Computed values

Crystal; System; Method; Ge-Si WBO (bond to leaving group); Intrinsic atomic orbital (IAO) charge on the Ge center [e]; Leaving Si atom charge (IAO) [e]
the first transition state in the aqueous oxidation of the Ge-Si bond of GeH2-Si on an edge of a ten-atom cage cut from silicon and capped with H, as on a (100) face, with Si elsewhere (a cluster model of SiGe) by peracetic acid; "3 further explicit waters, etchant at 1 mol/L, multistep oxidation; at this point: Si-O forms"; ωB97M-V/SMD//B3LYP-D4; 0.95; 0.07; 0.28
first transition state in the aqueous oxidation of the Ge-Si bond of Ge(SiH3)3-SiH3 (a cluster model of SiGe) by H2O2 with F⁻; "3 further explicit waters, etchant at 1 mol/L, its parts already together, multistep oxidation; at this point: Si-F forms"; ωB97M-V/SMD//B3LYP-D4; 0.88; -0.35; 0.57